## BaCa3Se4 (110) (space group P4/mmm, tetragonal), 9.2-Å-thick slab
EV93 results
electron affinity: 1.59 eV

## LiDySe2 (11-20) (space group R-3m, rhombohedral), 4.0-Å-thick slab
PBEsol+D3(BJ)+U results
electron affinity: 3.10 eV

## BaSrCrO4 (010) (space group P21/m, monoclinic), 11.5-Å-thick slab
PBEsol results
electron affinity: 2.54 eV

## Na2UO4 (100) (space group Pbam, orthorhombic), 5.7-Å-thick slab
HSE06 results
electron affinity: 2.38 eV

## CdHgS2 (11-20) (space group R3m, rhombohedral), 4.1-Å-thick slab
LDA results
electron affinity: 3.89 eV

## Pb3S2Te (010) (space group C2/c, monoclinic), 19.5-Å-thick slab
BLYP results
electron affinity: 4.00 eV

## Hf4S5SeTe2 (space group Pm, monoclinic), 2D slab, 1 ML
r2SCAN+D3(BJ) results
electron affinity: 4.85 eV

## YFeF6 (001) (space group Fm-3m, cubic), 12.3-Å-thick slab
r²SCAN results
electron affinity: 6.17 eV

## Cs2ThCl6 (111) (space group Fm-3m, cubic), 6.2-Å-thick slab
r²SCAN results
electron affinity: 2.01 eV

## Rb2SrSnTe4 (001) (space group I-42m, tetragonal), 11.9-Å-thick slab
HSE12s results
electron affinity: 3.92 eV

## Mg3MoN3 (space group Cmcm), (001) surface, 4.4 Å film
r²SCAN results
electron affinity: 2.75 eV

## HfZrSnS6 (space group R3, rhombohedral), 2D slab, 3 ML
rVV10 results
electron affinity: 6.09 eV

## CaHgO2 (space group P63/mmc), (11-20) surface, 7.1 Å film
LDA results
electron affinity: 3.04 eV

## InAlSe3, neutral Se vacancy (next to 1 Al) in a sheet, 45-atom cell
r2SCAN+rVV10 results
remark: doubtful
electron affinity: 4.57 eV

## Mg2NiBr6 (space group C2/m, monoclinic), 2D slab, 2 ML
rVV10 results
electron affinity: 5.50 eV

## AcFBrI, 2D slab
SOGGA results
remark: doubtful
electron affinity: 3.04 eV